{"formula": "(100) RbGa3O5 surface", "sg": "Pbcm, No. 57", "xc": "r2SCAN", "surface energy per unit area [J m-2]": 0.6}
{"formula": "(112) AcCu2Si2 surface", "sg": "I4/mmm, No. 139", "xc": "r2SCAN", "surface energy per unit area [J m-2]": 1.2}
{"formula": "(010) ordered In0.2Al0.8P surface", "sg": "Cmc2_1, No. 36", "xc": "r2SCAN", "surface energy per unit area [J m-2]": 0.9}
{"formula": "(100) K4SnO surface", "sg": "F-43m, No. 216", "xc": "r2SCAN", "surface energy per unit area [J m-2]": 0.1}
{"formula": "Al2Si2O7", "sg": "C2/m", "case": "(111) surface", "xc": "r2SCAN", "remark": "perhaps lowered by a distortion", "surface energy per unit area [J m-2]": 0.7}
{"formula": "(111) Ti6Ga2O surface", "sg": "Fm-3m, No. 225", "xc": "r2SCAN", "surface energy per unit area [J m-2]": 1.9}
{"formula": "(101) MgAl2SnN4 surface", "sg": "P-42_1c, No. 114", "xc": "r2SCAN", "remark": "may be polar", "surface energy per unit area [J m-2]": 2.1}
{"formula": "(001) Ga4As2O9 surface", "sg": "P2/m, No. 10", "xc": "r2SCAN", "remark": "perhaps lowered by a distortion", "surface energy per unit area [J m-2]": 1.2}
{"formula": "(201) Mg2HfSn2Se8 surface", "sg": "C2/m, No. 12", "xc": "r²SCAN+rVV10", "remark": "may be polar", "surface energy per unit area [J m-2]": 0.5}
{"formula": "(110) Li3Cd6In3Te4Se8 surface", "sg": "P-4, No. 81", "xc": "r²SCAN+rVV10", "surface energy per unit area [J m-2]": 0.5}
{"formula": "(001) ZrGa2 surface", "sg": "I4_1/amd, No. 141", "xc": "r2SCAN", "surface energy per unit area [J m-2]": 1.2}
{"formula": "(102) BaGeAs2 surface", "sg": "I-42d, No. 122", "xc": "r2SCAN", "surface energy per unit area [J m-2]": 0.5}
{"formula": "(0001) Pt14CuGe surface", "sg": "R3m, No. 160", "xc": "PBEsol", "surface energy per unit area [J m-2]": 1.6}
{"formula": "Ti4NbOs", "sg": "C2/m", "case": "(21-1) surface", "xc": "r2SCAN", "surface energy per unit area [J m-2]": 2.3}
{"formula": "(101) Zr30Ag5In12Ga surface", "sg": "I422, No. 97", "xc": "r2SCAN", "surface energy per unit area [J m-2]": 1.6}
{"formula": "(100) MgInSnAs3 surface", "sg": "Imm2, No. 44", "xc": "r²SCAN+rVV10", "surface energy per unit area [J m-2]": 0.8}